DFT results

Crystal, Space group, System, Method, Result
GaTi3C2 MAX phase, -, -, r2SCAN meta-GGA, magnetic moment 0.00 μB per atom
SrBe3O4, P-62c, (10-10) surface, the study of adsorption in HSE06 (starting from r²SCAN's structures), adsorption energy of F by HSE06 1.38 eV
ordered RuSe0.5S1.5 (001), P21, -, r²SCAN+rVV10, semilocal electron affinity 4.70 eV; semilocal ionisation energy 5.37 eV
SrZr(AsO4)2, C2/m, -, r²SCANh, formation energy -2.39 eV per atom
TcW23N48, C222, -, r2SCAN meta-GGA, formation energy -0.27 eV per atom
Pt5La (11-21), P6/mmm, -, r2SCAN meta-GGA, surface energy 1.68 J/m²
AlSe, R3m, -, HSE06+D3, formation energy -0.78 eV per atom
AuCu3-type Sn3Th, -, -, r²SCAN+rVV10, formation energy -0.47 eV per atom